Relaxed structures from a DFT study of Al on Si's site next to Cl on C's site in SiC (P63mc); 4H polytype, on the hexagonal site of C and the hexagonal site of Si

They can include metastable forms, forms that only their symmetry keeps from distorting, and reference structures, such as a clean host or a free molecule. Many lattices were held, and may come from another functional. Learned potentials proposed many of the starting structures, and made any amorphous part.

A supercell with the defect (1 Al, 79 C, 1 Cl and 79 Si atoms, charge +1, net moment 1 μB), relaxed in HSE06:
160
Lattice="-6.1558 10.6622 0 7.6948 -2.6655 -10.0772 -12.3116 -5.3311 0" pbc="T T T"
Si -0.009 -5.322 -10.075
Si 1.541 -2.638 -10.066
Si 4.621 -2.629 -10.068
Si -3.075 -0.016 -10.072
Si 0.027 -0.029 -10.074
Si 1.583 2.658 -10.073
Si 0.01 5.342 -10.07
Si 3.072 5.329 -10.076
Si -4.912 2.491 -9.963
Si -1.237 2.491 -9.957
Si -3.077 5.906 -9.872
C -6.155 -5.324 -8.188
C -3.077 -5.331 -8.189
C -7.694 -2.667 -8.188
C -4.616 -2.662 -8.19
C -1.541 -2.665 -8.19
C 1.526 -2.653 -8.175
C 4.632 -2.653 -8.178
C -9.236 0 -8.186
C -6.165 -0.005 -8.192
C -3.075 0.001 -8.194
C 0.003 0.001 -8.184
C 3.075 0.002 -8.191
C -10.773 2.667 -8.187
C -7.702 2.66 -8.192
C -4.633 2.654 -8.167
C -1.522 2.659 -8.162
C 1.546 2.666 -8.183
C -6.153 5.334 -8.194
C 0.001 5.334 -8.186
C -3.074 5.33 -8.133
Si -4.62 -6.218 -7.559
Si -6.155 -3.552 -7.558
Si -3.079 -3.554 -7.56
Si -0.005 -3.547 -7.553
Si -7.703 -0.896 -7.553
Si -4.621 -0.886 -7.567
Si -1.535 -0.895 -7.555
Si 4.616 -0.883 -7.562
Si -9.244 1.776 -7.553
Si -3.076 1.76 -7.55
Si 3.084 1.773 -7.553
Si -7.694 4.44 -7.568
Si 1.542 4.443 -7.551
Si -4.627 4.45 -7.55
Si 1.538 -0.886 -7.547
Si -6.191 1.757 -7.528
Si 0.032 1.76 -7.523
Si -1.526 4.452 -7.543
Si -3.077 7.144 -7.546
Si 0.001 7.118 -7.55
C -7.718 -6.226 -5.68
C -9.236 -3.555 -5.659
C -6.157 -3.552 -5.663
C -3.081 -3.554 -5.665
C -10.774 -0.888 -5.659
C -7.698 -0.889 -5.66
C -4.619 -0.864 -5.687
C -1.543 -0.888 -5.662
C 1.53 -0.887 -5.657
C -12.315 1.778 -5.656
C -9.237 1.777 -5.659
C -6.161 1.776 -5.655
C -3.076 1.785 -5.668
C -10.776 4.444 -5.662
C -7.678 4.432 -5.687
C -4.616 4.44 -5.667
C -1.536 4.445 -5.66
C -6.16 7.106 -5.661
C -3.086 7.115 -5.652
C 0.002 1.776 -5.646
Si -6.189 -5.346 -5.066
Si -4.618 -2.629 -5.065
Si -9.205 5.315 -5.068
Si -10.768 -2.663 -5.031
Si -7.697 -2.667 -5.039
Si -1.541 -2.666 -5.041
Si -12.308 0.004 -5.034
Si -9.235 0.001 -5.035
Si -6.159 0.001 -5.038
Si -3.077 0.008 -5.042
Si -0.005 -0.003 -5.03
Si 3.067 -0.001 -5.039
Si -10.776 2.669 -5.037
Si -7.697 2.665 -5.039
Si -4.616 2.669 -5.04
Si -1.536 2.672 -5.033
Si -6.151 5.33 -5.042
Si -3.078 5.336 -5.042
Si -4.623 7.999 -5.035
Si -1.547 7.997 -5.039
C -4.615 -2.557 -3.194
C -6.162 0.014 -3.152
C -3.07 0.022 -3.154
C -7.685 2.654 -3.15
C -4.613 2.67 -3.157
C -12.407 5.277 -3.191
C -9.139 5.279 -3.194
C -6.134 5.329 -3.152
C -3.075 5.327 -3.153
C -9.259 -5.333 -3.148
C -10.773 -2.665 -3.145
C -7.696 -2.668 -3.146
C -12.308 0.002 -3.147
C -9.234 0 -3.146
C -0.01 0 -3.145
C -13.864 2.649 -3.148
C -10.773 2.669 -3.14
C -1.535 2.674 -3.149
C -7.696 7.995 -3.148
C -4.624 7.995 -3.146
Al -10.772 6.222 -2.884
Si -7.715 -4.456 -2.547
Si -10.786 -4.442 -2.523
Si -12.309 -1.772 -2.519
Si -9.234 -1.777 -2.52
Si -6.154 -1.76 -2.542
Si -3.077 -1.755 -2.543
Si -13.853 0.879 -2.526
Si -10.77 0.889 -2.52
Si -7.692 0.889 -2.523
Si -4.616 0.898 -2.528
Si -1.538 0.902 -2.519
Si -12.333 3.546 -2.546
Si -15.398 3.551 -2.527
Si -9.213 3.55 -2.546
Si -6.149 3.553 -2.527
Si -3.076 3.556 -2.522
Si -7.676 6.209 -2.547
Si -4.606 6.219 -2.526
Si -6.16 8.886 -2.519
C -10.788 -4.439 -0.625
C -12.308 -1.77 -0.624
C -9.235 -1.779 -0.623
C -6.197 -1.753 -0.645
C -13.851 0.873 -0.628
C -10.77 0.889 -0.624
C -7.698 0.89 -0.624
C -4.617 0.907 -0.635
C -1.532 0.908 -0.624
C -12.327 3.522 -0.629
C -9.221 3.529 -0.631
C -15.396 3.55 -0.626
C -6.151 3.555 -0.626
C -3.074 3.555 -0.625
C -13.88 6.218 -0.629
Cl -10.77 6.224 -0.585
C -7.663 6.223 -0.629
C -4.602 6.222 -0.626
C -9.189 8.915 -0.643
C -6.155 8.886 -0.621
Si -13.846 -2.656 0
Si -10.778 -2.663 -0.001
Si -12.309 -0.003 -0.001
Si -9.232 -0.002 0
Si -0.012 0.003 0.001
Si -13.885 2.625 -0.001
Si -4.611 2.67 -0.003
Si -15.439 5.32 -0.001
Si -3.074 5.322 0.001
